{"compound": "hafnium silicate", "space_group": "I4_1/amd, tetragonal", "system": "nitrogen-aluminum pair (N_O–Al_Si), charge +1, spin 1/2, about C1 symmetry, nucleus: O with 1 N at 1.43 Å, 1 Si at 1.75 Å and 2 Hf at 2.42 to 2.43 Å, 1.43 Å from the atom with the most spin", "method": "r²SCAN on HSE06 geometries", "remark": "this charge is never the stable one", "electric quadrupole interaction constant eQV_zz/h of O-17 [MHz]": -12.2, "integrated spin magnetization in the atom's Voronoi volume [electrons]": 0.053}
{"compound": "baddeleyite-type hafnium oxide", "system": "yttrium-tungsten pair (Y_Hf–W_Hf), charge 0, spin 1/2, about C1 symmetry, nucleus: O with 1 W at 2.11 Å and 3 Hf at 2.17 to 2.27 Å, 2.11 Å from the atom with the most spin", "method": "r²SCAN on HSE06 geometries", "electric quadrupole interaction constant eQV_zz/h of O-17 [MHz]": -2.24, "integrated spin magnetization in the atom's Voronoi volume [electrons]": 0.039}
{"compound": "alpha-quartz SiO2", "space_group": "P3221", "system": "Os on Si's site, charge -1, spin 3/2, about C2 symmetry, nucleus: O with 1 Si at 1.60 Å and 1 Os at 1.93 Å, 1.93 Å from the atom with the most spin, mean of 2 alike", "method": "r²SCAN on HSE06 geometries", "electric quadrupole interaction constant eQV_zz/h of O-17 [MHz]": -3.73, "integrated spin magnetization in the atom's Voronoi volume [electrons]": 0.188}
{"compound": "alpha-alumina", "space_group": "R-3c, rhombohedral", "system": "yttrium-chlorine pair (Y_Al–Cl_O), charge 0, spin 1/2, about C1 symmetry, nucleus: O with 4 Al at 1.86 to 1.99 Å, 3.13 Å from the atom with the most spin", "method": "r²SCAN on HSE06 geometries", "remark": "this charge is never the stable one", "electric quadrupole interaction constant eQV_zz/h of O-17 [MHz]": 1.97, "integrated spin magnetization in the atom's Voronoi volume [electrons]": 0.042}
{"compound": "beta-Ga2O3", "space_group": "C2/m", "system": "Be on Ga's site next to Hf on Ga's site, charge +1, spin 1/2, on the Ga site with 4 O at a mean 1.84 Å and the Ga site with 6 O at a mean 2.00 Å, about C1 symmetry, nucleus: O with 1 Be at 1.87 Å and 2 Ga at 2.11 Å, with the most spin", "method": "r²SCAN on HSE06 geometries", "electric quadrupole interaction constant eQV_zz/h of O-17 [MHz]": -12.7, "integrated spin magnetization in the atom's Voronoi volume [electrons]": 0.838}
{"compound": "A-type lanthanum oxide", "system": "germanium-germanium pair (Ge_La–Ge_La), charge -1, spin 1/2, about C1 symmetry, nucleus: O with 4 La at 2.30 to 2.56 Å, part of the defect, 3.38 Å from the atom with the most spin", "method": "r²SCAN on HSE06 geometries", "remark": "this charge is never the stable one", "electric quadrupole interaction constant eQV_zz/h of O-17 [MHz]": -1.09, "integrated spin magnetization in the atom's Voronoi volume [electrons]": 0.000}
{"compound": "rutile germanium dioxide", "space_group": "P4_2/mnm, tetragonal", "system": "manganese incorporated on the germanium sublattice (Mn_Ge), charge 0, spin 3/2, about D2h symmetry, nucleus: O with 2 Ge at 1.88 Å and 1 Mn at 1.91 Å, 1.91 Å from the atom with the most spin, mean of 2 alike", "method": "r²SCAN on HSE06 geometries", "electric quadrupole interaction constant eQV_zz/h of O-17 [MHz]": 7.79, "integrated spin magnetization in the atom's Voronoi volume [electrons]": 0.014}
{"compound": "HZO", "space_group": "Pc, monoclinic", "system": "yttrium-tungsten pair (Y_Hf–W_Hf), polar orthorhombic phase, Hf and Zr in alternate (001) planes, charge -1, spin 1, about C1 symmetry, nucleus: O with 1 W at 2.04 Å, 1 Hf at 2.13 Å and 1 Zr at 2.15 Å, 2.04 Å from the atom with the most spin", "method": "r²SCAN on HSE06 geometries", "electric quadrupole interaction constant eQV_zz/h of O-17 [MHz]": 2.62, "integrated spin magnetization in the atom's Voronoi volume [electrons]": 0.080}